Calculated properties

Compound  Space group  Case  Theory  Remark  Principal value of A(¹⁰⁷Ag) closest to zero [MHz]  Intermediate-magnitude principal value of the ¹⁰⁷Ag hyperfine tensor [MHz]  ¹⁰⁷Ag A-tensor principal component (largest in magnitude) [MHz]  A$_{iso}$,cp(¹⁰⁷Ag) [MHz]
4H-SiC  P63mc  interstitial Ag, 4H polytype, charge 0, spin 1/2, about Cs symmetry, nucleus: Ag with 5 C at 2.00 to 2.44 Å and 5 Si at 2.15 to 2.46 Å, part of the defect, 2.15 Å from the atom with the most spin  HSE06 hybrid DFT  transition-metal guests' couplings missed their lab check; this charge is never the stable one  1.99  11.7  13.9  0.55